{"formula": "α-quartz SiO₂", "sg": "P3₂21, #154", "case": "B_Si defect, charge +1, spin 1, about C2 symmetry, nucleus: O with 2 Si at 1.60 to 1.62 Å, 3.49 Å from the atom with the most spin, mean of 2 alike", "xc": "DFT-HSE06", "remark": "a lower, rearranged state exists; HSE06, which gave the structure, may spread the hole too far", "isotropic ¹⁷O HFCC [MHz]": -2.45, "electron–nuclear dipolar coupling constant T for ¹⁷O (A∥ = A_iso + 2T) [MHz]": -2.09, "oxygen-17 quadrupole coupling constant (QCC) [MHz]": -5.41, "asymmetry parameter of the electric-field-gradient (EFG) tensor": 0.12, "Voronoi atomic spin population ρ [electrons]": 0.022, "atomic s spin population ρs (PAW sphere) [electrons]": 0.001}
{"formula": "baddeleyite-type HfO₂", "case": "Cu_Hf defect, charge -2, spin 1/2, about C1 symmetry, nucleus: O with 1 Cu at 1.93 Å and 2 Hf at 2.01 to 2.08 Å, 1.93 Å from the atom with the most spin", "xc": "DFT-HSE06", "isotropic ¹⁷O HFCC [MHz]": -46.5, "electron–nuclear dipolar coupling constant T for ¹⁷O (A∥ = A_iso + 2T) [MHz]": -11.7, "oxygen-17 quadrupole coupling constant (QCC) [MHz]": -2.16, "asymmetry parameter of the electric-field-gradient (EFG) tensor": 0.43, "Voronoi atomic spin population ρ [electrons]": 0.066, "atomic s spin population ρs (PAW sphere) [electrons]": 0.006}